First-principles data

Compound, Symmetry, System, Theory, Remark, Result
amorphous Ga2O3, -, "O atom (bonded to 3 Ga at 1.87 to 1.93 Å) (the highest in coupling of 3 such), defect-free, quenched sample 8", r2SCAN, such values missed their lab check; a learned potential made the glass, ¹⁷O C_Q 5.86 MHz; EFG tensor asymmetry 0.69
SiF3N(CH3)2/CoSi2(110) with mixed Co/Si termination, -, -, rev-vdW-DF2, this method missed its lab check on binding energies, harmonic free energy of adsorption at 10 Pa and 200 °C 0.80 eV; harmonic free energy of adsorption at 10 Pa and 300 °C 1.08 eV; harmonic free energy of adsorption at 10 Pa and 400 °C 1.35 eV
gaseous BeMe2, -, name: dimethylberyllium, binary-encounter-Bethe (BEB) theory on G0W0 levels//ωB97X-D3(BJ), not checked against measurements, electron-impact ionisation rate coefficient for Maxwellian electrons at kT = 2 eV 1.6e-16 m³/s; electron-impact ionisation rate coefficient for Maxwellian electrons at kT = 3 eV 1.6e-15 m³/s; electron-impact ionisation rate coefficient for Maxwellian electrons at kT = 5 eV 1.1e-14 m³/s; electron-impact ionisation rate coefficient for Maxwellian electrons at kT = 10 eV 6.1e-14 m³/s
"In-Ga-Zn oxide (amorphous, 2:3:1 metal atomic ratio)", -, hydroxyl's O at interstitial H (charge -1; with two electrons trapped on metals), HSE06 on r²SCAN geometries, such values missed their lab check; a learned potential made the glass; some sites may ionize in a larger cell; some sites aren't minima in HSE06; some sites include a lasting rearrangement of the glass; most sites are probably less stable than at charge +1, "average absolute ¹⁷O quadrupole coupling constant C_Q for the 4 sites where O is bonded to 2 In and 1 Zn 4.67 MHz; magnitude of the ¹⁷O quadrupole coupling constant C_Q (e²qQ/h), mean of 3 sites bonded to 3 In 5.25 MHz; average absolute ¹⁷O quadrupole coupling constant C_Q for the 7 sites where O is bonded to 1 In and 1 Ga 6.18 MHz; average absolute ¹⁷O quadrupole coupling constant C_Q for the 3 sites where O is bonded to 1 In and 1 Zn 5.66 MHz"
an extra Sr atom in amorphous Si2N2O, -, Fermi level at mid-gap, PBEsol on r²SCAN geometries, not checked against measurements; a learned potential made the glass; no lower charge was tried; the guest binds to a flaw of the glass in some cells, preferred charge state 0.00 e
α-quartz SiO2, P3221, "P on Si's site next to a vacancy of Si, net spin 0 μB at charge -1 and 1 μB at charge -2", HISS, one charge is never the lowest (negative U), offset ΔQ of the potential energy curve minima for charge states -1 and -2 9.54 amu^½ Å; peak atomic displacement for the -1/-2 charge-state pair 1.23 Å
free-standing 2H-MoS2 monolayer with an adsorbed Mn atom, -, -, dielectric-dependent range-separated hybrid r²SCAN, a charge is only barely stable, "most stable charge state for EF at midgap 1 e; most positive stable charge state 2 e; stable charge state, min. 0.00 e"
"cubic rocksalt (B1) GaN with lithium and titanium substituting 12.5% and 25% of the cations, respectively", -, "zero stress, one Ga30Ti12Li6N48 special quasirandom structure (SQS)", HSE06 on r²SCAN+rVV10 geometries, this method missed its lab check, theoretical E_gap (counting any defect levels) 1.73 eV
rupture of the Hf–N bond of Hf(OH)3-NHHf(OH)3 (a molecular model of the oxidised surface of hafnium nitride) by the OH⁻ anion in water, -, "microsolvated by 3 additional H2O, c(etchant) = 1 mol/L, bond hydrolysis", ωB97M-V/C-PCM//B3LYP-D4, "this method missed its lab check; the change with temperature is unreliable; the metal has fewer neighbors than in many solids, so may react far more easily than its film; the metal may hold too few waters; ωB97M-V's barriers on metals are below measured ones; forms with a further bridge, which can be much lower, were left out", log10 of the per-bond transition state theory rate in s⁻¹ at 80 °C in 1 M etchant 2.9
"SiMe3Cl adsorbed on Ge(111), with one H on each top Ge atom", -, "undissociated, 0.80 molecules/nm²", r²SCAN+rVV10, -, "Bader charge on the adsorbate (net, positive for electron loss) -0.01 e; adsorption-induced change in vacuum level, ΔE_vac -0.28 eV"
bilayer van der Waals heterostructure of CdCl2 on GaSe with parallel AbbA CaB stacking, -, "bottom-up stacking notation, uppercase anions, strained into a commensurate 1×1 cell", r²SCAN+rVV10, not checked against measurements, valence band edge vs. the vacuum level above the top surface (at 0.21 of the way along Γ→K) -5.968 eV; contribution of layer 1 from the bottom to the valence band maximum 97 %; contribution of layer 2 from the bottom to the valence band maximum 3 %; conduction band minimum at Γ relative to the top vacuum level -3.760 eV; CBM weight on layer 1 from the bottom 55 %; CBM weight on layer 2 from the bottom 45 %
amorphous Ga-Zn-O with Ga:Zn = 2:1, -, "O atom (bonded to 2 Ga and 1 Zn; 2.68 Å from the defect) at an O vacancy holding one H (charge -1; as H on metal; the missing O was bonded to 2 Ga and 1 Zn; nearest metals Ga at 1.6 Å, Zn at 1.8 Å, Ga at 3.1 Å, Zn at 3.4 Å and Ga at 3.5 Å)", HSE06 on r²SCAN geometries, such values missed their lab check; a learned potential made the glass; metals trap two of the electrons, ¹⁷O C_Q 4.06 MHz
o-hafnium oxide, "Pca21, #29", "W substituting for Hf, total spin moment of 0 μB in the -4 charge state and 1 μB in the -5 charge state", HISS, one charge is never the lowest (negative U); an unsure charge correction, offset ΔQ of the potential energy curve minima for charge states -4 and -5 3.17 amu^½ Å; peak atomic displacement for the -4/-5 charge-state pair 0.18 Å
"Au/Al(100), single adatom at a close-packed step", -, -, transition-state theory on r²SCAN+rVV10, "this method missed its lab check on barriers; the prefactor is assumed, and may be tenfold off", step-edge exchange rate per path for adatom descent at 25 °C 180 s⁻¹; step-edge exchange rate per path for adatom descent at 100 °C 20000 s⁻¹; step-edge exchange rate per path for adatom descent at 250 °C 4.3e+06 s⁻¹; step-edge exchange rate per path for adatom descent at 400 °C 8.4e+07 s⁻¹
insertion reaction B(CH3)3 + SiHCl → CH3B(CH3)SiHClCH3 in the gas phase, -, -, CCSD(T)//ωB97X-D3(BJ), -, enthalpy of reaction at 298 K -168.7 kJ/mol
"La2O3(0001) (hexagonal phase, clean surface)", -, "Si atom (in SiH3; bonded to 3 H, and to O of the surface) of reacted Si2H6 (split into SiH3 (on O) and SiH3 (on La)), 0.83 nm⁻² coverage", PBEsol ΔSCF on r²SCAN+rVV10 geometries, "not checked against measurements; other products may be lower; a little less sure, as it converged slowly", Si 2p3/2 core-level shift with respect to Si bound to 3 H and another Si in gaseous Si2H6 -0.91 eV
amorphous In-Ga-O with In:Ga = 2:1, -, "In atom (bonded to 6 O; 3.82 Å from the defect) at an O vacancy holding two H (charge +2; as one H on metal and a hydroxyl; the missing O was bonded to 2 In and 2 Ga; nearest metals Ga at 1.8 Å, Ga at 1.9 Å, In at 2.7 Å, In at 3.2 Å and Ga at 3.5 Å)", r2SCAN, "not checked against measurements; a learned potential made the glass; includes a lasting rearrangement of the glass; without the cell's charged background, about 0.2 eV higher per unit of positive charge; with the core hole its sign may differ", "initial-state In 1s core-level shift (CLS) from the mean In binding energy in the defect-free film 0.12 eV; initial-state contribution to the In 1s binding energy shift, referenced to the same atom with no defect present 0.34 eV"
amorphous GeSe2, -, "reaction Ge-Se + H2 → Ge-H + H-Se of one molecule with one Ge-Se bond, at one 2.37 Å bond picked as typical, with the attacked Ge bonded to 4 Se, and the leaving Se to 2 Ge at an angle of 98° to the bond, at the transition state", r²SCAN+rVV10, a learned potential made the glass; other bonds change too, imaginary-mode wavenumber with the rest of the host held rigid 223 cm-1; internuclear distance r between the attacked germanium and the leaving selenium 4.38 Å; Ge···H separation of the attacked centre and the guest molecule's attacking atom 2.07 Å; attacking hydrogen–transferred hydrogen separation 0.80 Å; distance between the leaving-group selenium and the transferring hydrogen 2.13 Å
"hydroxylated α-Al2O3(0001), with 15.3 bridging OH per nm²", -, "reaction OH* + H2O2 → OOH* + H2O (surface group's replacement), 1.37 nm² cell", rev-vdW-DF2//r²SCAN+rVV10, "not checked against measurements; a lower path may exist; the path ends above the lowest product, and the step's own rise may be far lower; the product isn't quite the equation's", "overall activation energy (maximum energy increase from any state to any later state, including desorption) 2.85 eV"
pseudomorphic Nb on clean cubic TaN(100), -, -, RPBE, "the same calculation in r2SCAN+rVV10 missed its lab check on wetting; depends on the slab's thickness, as the crystal is unstable; a layer relaxed to another structure in this method; includes a change of the substrate itself; a soft, vacancy-free slab, unlike the real crystal", formation energy per atom of monolayer 2 relative to the unstrained bulk metal 0.03 eV
molybdenum, "Im-3m, #229", "ordered alloy formed by replacing 1 out of every 16 Mo atoms with P, neutral Mo15P supercell, space group Pm-3m, uniaxial tension along [100], transverse stresses relaxed", r2SCAN, -, lateral strain in the [010] direction at 15% elongation -4.7 %
reaction NiCp(NO)* → Ni(NO)* + (Cp)* on Si-terminated NiSi2(111) precovered with 7.8 Cl per nm², -, cell cross-section 1.15 nm^2, RPBE//rev-vdW-DF2, "the surface itself rearranges; the layer rearranges into a higher form than its reference, and a lower one may exist; any barrier to entering the layer is left out; only an estimate, as no saddle converged", ETS − E(gas-phase reactant) 3.14 eV
m-zirconia, -, "Sr substituting for Zr, charge -1, spin 1/2, about C1 symmetry, nucleus: Sr with 7 O at 2.29 to 2.49 Å, part of the defect, 2.38 Å from the atom with the most spin", PBEsol on HSE06 geometries, this charge is never the stable one, site spin magnetisation (Voronoi-cell integration) 0.018 electrons
polar orthorhombic (Pca21) ZrO2 with Ca on 6.25% of the cation sites and compensating vacancies on 3.12% of the O sites, -, "on a (001) polar-phase template at +2% epitaxial strain, in its own energetically favored orientation, one Zr30Ca2O62 quasirandom configuration", r²SCAN+rVV10, -, mean qB(Ca) 1.60 e; mean qB(Zr) 2.68 e; mean qB(O) -1.35 e